Simulation summary

one chromium atom on free-standing monolayer 1H-MoTe₂ with one molybdenum vacancy was studied in rev-vdW-DF2 on r2SCAN+rVV10 geometries (remark: not checked against measurements; leaving the opening costs more), where its barrier to pass through the sheet from its deepest site equals 4.92 eV.
the gas-phase dissociative electron attachment e⁻ + Al(OiPr) → Al + OiPr⁻ was studied in r2SCAN-D4//ωB97X-D3(BJ) (remark: not checked against measurements), where its thermochemical threshold energy at 0 K equals 3.21 eV.
The removal of one surface atom as SnCl4(g) on initially bare (110) surface of rutile SnO₂ after exchanging 2.3 oxygen atoms per square nanometer for 2 chlorine atoms apiece (1.29 nm² surface cell) was studied in r2SCAN+rVV10 (remark: not checked against measurements; an upper bound; sensitive to the slab's thickness), where its removal energy (at the easiest site found, with any ligands taken from the surface) equals 9.14 eV.
the gas-phase dissociation MoCp2F2⁺ → MoCpF2 + Cp⁺ was studied in ωB97M-V//ωB97X-D3(BJ) (remark: not checked against measurements; a ground state's spin is unsure), where its dissociation energy at 0 K equals 4.43 eV.
a vacuum-separated HfO₂ (001) slab containing 6 cation planes and constructed from the non-centrosymmetric orthorhombic structure (space group Pca2_1) (polar axis: c, cell area: 26 Å², adsorbed H₂O: 4 per face, H⁺ moved from positive to negative face: 1) was studied in r2SCAN on r2SCAN+rVV10 geometries (remark: not checked against measurements; rough, as the bare film leaves this phase), where its energy change from the bare film (per cell, taking up H2O, negative if favorable) equals -8.377 eV.
Within HSE06 (partly with r2SCAN force constants) + T-matrix and Boltzmann transport, O in an interstitial position in 4H-SiC in P6₃mc (4H, q = -2, without phonon-carrier scattering, isotropic average) (remark: the same calculation in r2SCAN missed its lab check on dopants that give free carriers; the defect's scattering is probably a little low) is found to have a lattice thermal conductivity at 300 K (1e17 defects/cm³) of 471 W/(m K), a lattice thermal conductivity at 300 K (1e18 defects/cm³) of 467 W/(m K), a lattice thermal conductivity at 300 K (1e19 defects/cm³) of 431 W/(m K), a lattice thermal conductivity at 300 K (1e20 defects/cm³) of 287 W/(m K) and a lattice thermal conductivity at 300 K (1e21 defects/cm³) of 120 W/(m K).
A Ga atom (bonded to 4 O at 1.83 to 1.88 Å) in amorphous InGaZnO₄ generated with a cooling rate of 270 K/ps (pristine, quenched model 3) was studied in r²SCAN (remark: such values missed their lab check; a learned potential made the glass), where its quadrupole coupling C_Q of ⁷¹Ga equals 14.1 MHz and its field-gradient asymmetry η equals 0.38.
An Al atom (bonded to 3 C, and to O of the surface) of intact adsorbed AlMe3 on OH-terminated amorphous Al₂O₃ (7.2 OH nm⁻²) (0.90 nm⁻² coverage) was studied in r2SCAN ΔSCF on r2SCAN+rVV10 geometries (remark: not checked against measurements; one small patch, and a learned potential made the glass; the surface is metastable, as it has a lower form; at best metastable, as a reacted form is lower; a bond of the surface opens), where its core-level Al 2p3/2 binding-energy shift (relative to Al bonded to 3 C in gaseous AlMe3) equals -2.34 eV, its initial-state part of the Al 2p3/2 shift (relative to Al bonded to 3 C in gaseous AlMe3) equals -1.32 eV and its final-state (screening) part of the Al 2p3/2 shift (relative to Al bonded to 3 C in gaseous AlMe3) equals -1.02 eV.
the second transition state in the aqueous cleavage of the Si-O bond of Si(OH)3-OCH3 (a cluster model of deposited SiO2) by HF with H3O⁺ (3 further explicit waters, etchant at 1 mol/L, its parts already together, associative path; at this point: Si-O breaks) was studied in B3LYP-D4/C-PCM, where its Si-O distance (bond to the leaving group) equals 2.560 Å and its magnitude of the imaginary frequency equals 81 cm-1.
One H2 molecule in amorphous SiOCN with 11 at.% H (Si₄₀O₄₀N₁₈C₁₀H₁₄ model) (at the bottleneck of one simulation cell, in a ring of 8 Si, 2 C, 1 N and 5 O atoms, centered 2.1 Å from the nearest atom of the unperturbed glass, shortest contact H–O 2.16 Å) was studied in r2SCAN+rVV10 (remark: not checked against measurements; the glass is a bond-switching model), where its barrier to permeation (highest point of the easiest path through the glass, relative to the free gas) equals 0.34 eV, its barrier to diffusion (highest point of the easiest path through the glass, relative to the lowest site) equals 0.48 eV and its zero-point correction to the barrier to permeation equals 0.10 eV.
Within transition-state theory on rev-vdW-DF2//r2SCAN+rVV10, the reaction [C2H3O2]* + RuCp2 → C5H5* + [C2H3O2]Ru(C5H5) (RuCp2 = bis(cyclopentadienyl)ruthenium) at a full inhibitor layer of acetic acid (bound by AcOH + NH2* → C2H3O2* + NH3; 4.3 per nm²) on amorphous Si₃N₄ with 4.3 NH₂ and 4.3 NH per 100 Å² of surface (10 Pa gas pressure, 1.16 nm² cell) (remark: not checked against measurements; from a constrained structure, not a true saddle; its edge-sharing tetrahedra may be unusually reactive; one patch of a glass that a learned potential made; the final products' energy is unknown; the slab has a lower form; with estimated vibrations) is found to have a log10 of the net rate per site in s⁻¹, ignoring competing reactions (150 °C) of -50.2, a log10 of the net rate per site in s⁻¹, ignoring competing reactions (250 °C) of -40.8 and a log10 of the net rate per site in s⁻¹, ignoring competing reactions (350 °C) of -34.3.
Within PBEsol on HSE06 geometries, a vacancy of Ge in rutile GeO2 in P42/mnm (charge -2, spin 1, about Ci symmetry) is found to have a net spin on all the Ge atoms of -0.04 electrons and a net spin on all the O atoms of 2.04 electrons.
Within HSE06 on r2SCAN geometries, interstitial Cu in amorphous ZnSnO₃ (charge state +2, EF at midgap, averaged over the lowest-energy site of each cell) (remark: not checked against measurements; a learned potential made the glass) is found to have a solution energy (against a free Cu atom) of -4.39 eV.
AlMe2Cl adsorbed on hydroxylated monoclinic ZrO2(-111), with 4.5 bridging OH per nm² (coverage 0.75 per nm², intact) was studied in r2SCAN+rVV10 (remark: partly dissociated, with a bond stretched by over 18%; a bond of the surface opens), where its shortest bond from adsorbate Cl to surface Zr equals 2.74 Å, its shortest bond from adsorbate Al to surface O equals 1.86 Å, its shortest hydrogen bond (O-H···Cl, from the surface's H to the acceptor) equals 2.26 Å, its largest change in Al-Cl bond length on adsorption equals 0.500 Å and its largest change in Al-C bond length on adsorption equals 0.057 Å.
The reaction Si-O + HCl → Si-Cl + H-O of one molecule with one Si-O bond in organosilicate glass (SiCOH) with two methyl groups to three Si (modelled as Si27C18O45H54) (at one 1.65 Å bond picked for a low transition state, with the attacked Si bonded to 3 O and 1 C, and the leaving O to 2 Si at an angle of 127° to the bond) was studied in r2SCAN+rVV10 (remark: the glass is a bond-switching model; rough, as the saddle's unstable mode wasn't resolved), where its zero-point correction to the transition-state energy (relative to the free gas and the empty glass) equals 0.11 eV.
gaseous RuCpEt (name: (cyclopentadienyl)(ethyl)ruthenium) was studied in ωB97X-D3(BJ), where its zero-point energy equals 4.056 eV.
gaseous ZrCp2Me2⁻ (doublet, anion of: bis(cyclopentadienyl)dimethylzirconium) was studied in ωB97X-D3(BJ), where its zero-point energy equals 6.448 eV.
A freestanding 1.09-nm-thick (110)-oriented thin film of Ir in Fm3̄m (8 layers of atoms, upper face decorated with ordered fluorine adatoms (9.5 nm⁻²), J ∥ [001], T = 300 K) was studied in r²SCAN (remark: not checked against measurements; magnetic here, unlike the bulk, perhaps spuriously; functionals differ widely on its moments; for the clean film: a lower magnetic state may have been missed), where its ratio to the clean film's ballistic conductance (along the same crystal direction) equals 0.657.
Within rev-vdW-DF2, solid Co(C8H12)(C9H7) (C8H12 has SMILES CC1=C(C)C(C)=C1C, C9H7 has SMILES c1cc[c-]2cccc2c1) (molecular crystal, P21, Z = 2 (primitive cell)) (remark: this method missed its lab check on differences between like compounds; probably too high, as the crystal has no thermal expansion or disorder; a very soft mode may overstate the entropy and pressure) is found to have a sublimation entropy at 298 K and 1 bar of 224 J/(mol K).
Within HSE06 on r2SCAN geometries, a Zn atom (neighbours O at 1.88, 1.93 and 1.95 Å; H at 1.74 Å; nearest metal Zn at 2.92 Å; 1.74 Å from the defect) at interstitial H (charge 0; as H on metal; nearest metals Zn at 1.7 Å, Zn at 1.7 Å, Zn at 2.4 Å, Zn at 2.5 Å and Zn at 2.9 Å) in amorphous indium-zinc oxide (1:5 In:Zn) (remark: a learned potential made the glass; the structure isn't a minimum in HSE06; this form is never the stable one in HSE06) is found to have a net s spin on the atom (in its PAW sphere) of -0.009 electrons, a net p spin on the atom (in its PAW sphere) of 0.017 electrons and a net d spin on the atom (in its PAW sphere) of 0.044 electrons.
Within harmonic transition-state theory on optB88-vdW//rev-vdW-DF2, the surface reaction CH₃NC(CH₃)NCH₂_ads → CH₃NC(CH₃)NCH_ads + H_ads on single-crystal Ru(101̄1) (remark: the same calculation in rev-vdW-DF2 missed its lab check on barriers) is found to have a log10 of the forward rate constant in s⁻¹ (200 °C) of 10.8, a log10 of the forward rate constant in s⁻¹ (300 °C) of 11.2, a log10 of the forward rate constant in s⁻¹ (400 °C) of 11.5, a log10 of the backward rate constant in s⁻¹ (300 °C, per site at unit coverages) of 6.2 and a log10 of the reaction probability per collision from the gas (300 °C) of 0.0.
An O atom (bonded to 2 In and 1 Ga; to 3 In without the defect; 2.41 Å from the defect) at an O vacancy holding two H (charge 0; as two H on metals; the missing O was bonded to 4 In; nearest metals In at 2.1 Å, In at 2.2 Å, In at 2.6 Å, In at 2.6 Å and In at 3.5 Å) in amorphous indium-gallium oxide (2:1 In:Ga) was studied in HSE06 on r2SCAN geometries (remark: such values missed their lab check; a learned potential made the glass), where its quadrupole coupling C_Q of ¹⁷O equals 6.79 MHz.
Within ωB97X-D3(BJ), the gas-phase conversion of BBr₃ to BBr₂OCH₃ via protonolysis by CH₃OH with release of HBr is found to have an activation entropy at 298 K and 1 bar (from separated reactants, singlet path) of -157.5 J/(mol K) and a zero-point contribution to the activation enthalpy (from separated reactants, singlet path) of -5.5 kJ/mol.
the gas-phase reaction [Ca(OiPr)2]2 → 2 Ca(OiPr)2 was studied in a collision-limit estimate on ωB97M-V//PBE0-D3(BJ) (remark: not checked against measurements), where its log10 of an upper bound on the high-pressure rate constant in s⁻¹ (200 °C) equals -5.5, its log10 of an upper bound on the high-pressure rate constant in s⁻¹ (300 °C) equals -0.6 and its log10 of an upper bound on the high-pressure rate constant in s⁻¹ (400 °C) equals 2.8.